Se2Sr3Te (No. 164) (evaluated at temperature T = 300 K) was studied in r²SCAN+rVV10, where its a-axis lattice thermal conductivity equals 8.0 W/m·K, its phonon thermal conductivity along b equals 8.0 W/m·K and its phonon thermal conductivity parallel to c equals 8.3 W/m·K.
the tantalum germanide Ta5Ge3 (No. 140) (evaluated at temperature T = 300 K) was studied in r2SCAN meta-GGA (remark: metallic, and in good metals electrons carry most of the heat; the lattice part leaves out scattering by electrons, so may be too high), where its Wiedemann–Franz estimate of κe at T = 300 K equals 22 W/m·K, its a-axis lattice thermal conductivity equals 9.8 W/m·K, its phonon thermal conductivity along b equals 9.8 W/m·K and its phonon thermal conductivity parallel to c equals 7.9 W/m·K.
Within r2SCAN meta-GGA, the copper zinc aluminum sulfide CuZn2AlS4 (No. 121) (remark: signs depend on the cell's orientation) is found to have an ionic contribution to the clamped EO tensor element r41 of 0.73 pm/V and an ionic contribution to the clamped EO tensor element r63 of 0.48 pm/V.
the magnesium indium chromium oxide MgInCrO4 (No. 91) was studied in r²SCAN+U, where its specific heat at constant volume at 298 K equals 0.512 J/(g K).